First-principles data

| Compound | Symmetry | Functional | Remark | Formation energy [eV/atom] |
|---|---|---|---|---|
| Y$_{6}$CSb$_{2}$S$_{3}$ | C2/m, monoclinic | vdW-DF-C09 | doubtful: it includes the strain energy of another functional's geometry | -1.6 |
| La$_{2}$AsBi | Imma, orthorhombic | PET-OMAD-S (machine-learned potential) | - | -1.1 |
| Zr$_{6}$WSb$_{2}$ | P-62m, hexagonal | OFR2 | - | -0.4 |
| Mo2ReS3Se3 | Cm, No. 8 | SOGGA | doubtful: it includes the strain energy of another functional's geometry | -0.6 |
| Ba$_{2}$ZnF$_{6}$ | I4/mmm, tetragonal | LDA | - | -3.6 |
| Re$_{5}$Ga | Cmmm, orthorhombic | optB86b-vdW | doubtful: it includes the strain energy of another functional's geometry | 0.2 |
| Pb2SeTe | Pmn21 | r²SCAN | doubtful: it includes the strain energy of another functional's geometry | -0.6 |
| NiTa2Cl12 | P-1 | MS-PBEl | doubtful: it includes the strain energy of another functional's geometry | -1.1 |
| bismuth niobate (BiNbO$_{4}$) | I4$_{1}$/a, tetragonal | HSE06 | doubtful: two programs disagree under PBEsol | -2.2 |
| Zr$_{3}$TiN | Pm-3m, cubic | HSE06 | doubtful: it includes the strain energy of another functional's geometry | -0.8 |
| Sc$_{2}$RuRhCo$_{4}$C$_{2}$ | I4/mmm, tetragonal | PET-OMat-S (machine-learned potential) | - | -0.3 |
| Lu$_{2}$Pt$_{5}$Si$_{2}$ | P4/mmm, tetragonal | HSE06 | - | -1.3 |